RbNaHgF6 (P312) was studied in DFT (LDA) (remark: doubtful: a missing or small moment may come from starting with too little spin, or none), where its lowest optical phonon at the zone centre (negative if imaginary) equals 18.50 cm⁻¹. Within hybrid DFT (HSE06), Mg2ScAl (P4/mmm) is found to have a lowest optical phonon at the zone centre (negative if imaginary) of 188.7 cm⁻¹. Within DFT (r2SCAN), Ga6InP7 (R3m) is found to have a lowest optical phonon at the zone centre (negative if imaginary) of 42.04 cm⁻¹, a mean lattice thermal conductivity at 300 K of 45.32 W/(m K), a lattice thermal conductivity across the c axis at 300 K of 53.52 W/(m K), a lattice thermal conductivity along the c axis at 300 K of 28.93 W/(m K) and a mean lattice thermal conductivity at 300 K with a single isotope of each element of 48.09 W/(m K). Within DFT (r2SCAN), Al6N2P2SbAs (P1) is found to have a lowest optical phonon at the zone centre (negative if imaginary) of 91.72 cm⁻¹. Within DFT-PBEsol, gamma titanium aluminide is found to have a lowest optical phonon at the zone centre (negative if imaginary) of 271.1 cm⁻¹. Within hybrid DFT (HSE06), Zn2HgSeTe2 (Imm2) (-0.5% uniaxial strain parallel to [010]) is found to have a lowest optical phonon at the zone centre (negative if imaginary) of 31.11 cm⁻¹. VTaTi2C4 (P2/m) was studied in DFT-PBEsol, where its lowest optical phonon at the zone centre (negative if imaginary) equals 185.0 cm⁻¹, its electron-phonon coupling constant λ equals 0.539 and its electrons' mean free path at 300 K equals 4.612 nm. Within rev-vdW-DF2, tin diselenide (SnSe2) (R-3m) is found to have a lowest optical phonon at the zone centre (negative if imaginary) of 98.70 cm⁻¹. AuRb2Br (P4/mmm) was studied in PET-OMat-S (machine-learned potential), where its lowest optical phonon at the zone centre (negative if imaginary) equals 36.50 cm⁻¹. LiHfPtTl (F-43m) was studied in DFT-PBEsol, where its lowest optical phonon at the zone centre (negative if imaginary) equals 123.2 cm⁻¹, its mean electronic relative permittivity equals 18.51, its long-wavelength refractive index (mean over directions) equals 4.302 and its birefringence (extraordinary less ordinary index) equals 0.000. CoRhMo2 (Pmmm) (+1.2% uniaxial strain parallel to [001]) was studied in PET-MAD-S 1.6 (machine-learned potential), where its lowest optical phonon at the zone centre (negative if imaginary) equals 114.9 cm⁻¹. chalcopyrite copper gallium sulfide (-2% uniaxial strain parallel to [110]) was studied in HISS+SOC, where its lowest optical phonon at the zone centre (negative if imaginary) equals 84.92 cm⁻¹.